Simulation summary

Crystal	Space group	measured	Theory	Result
KPO3	Pnma	KPO3 (monoclinic, P21/c): formation enthalpy = -1246 kJ/mol, or -2.583 eV/atom	r²SCAN	enthalpy of formation -2.44 eV per atom
Mo2TeS3	P3m1	-	HSE	theoretical smallest direct band-gap energy Eg,dir 1.14 eV; theoretical Eg (with SOC) 0.56 eV